{"compound": "CaCu₃Fe₂Sb₂O₁₂", "space_group": "Pn3̄, cubic", "method": "r²SCAN+U", "net spin moment [μ_B/atom]": 0.35}
{"compound": "K₂BaP₂O₇", "space_group": "R32, rhombohedral", "method": "DFT (r2SCAN)", "formation energy per atom [eV per atom]": -2.64}
{"compound": "LiTl₂Np₃O₁₂", "space_group": "R3̄m, rhombohedral", "method": "DFT (r2SCAN)", "electron band mass [mₑ]": 45.00}
{"compound": "Ba₂Zn₂As₂O", "space_group": "C2/m, monoclinic", "method": "DFT (r2SCAN)", "bulk modulus [GPa]": 56}